Calculated properties

| Formula | Symmetry | Method | Free-ion μ$_{eff}$ of the f ion at room temperature [μ_B] |
|---|---|---|---|
| Ac$_8$O$_{24}$TmY$_7$ | P$\bar{1}$ | the free ion's multiplets | 7.6 |
| Mg$_7$Pd$_8$Sn$_8$Tm | F$\bar{4}$3m | the free ion's multiplets | 7.6 |
| CaCeP2 | I41/amd | the free ion's multiplets | 2.6 |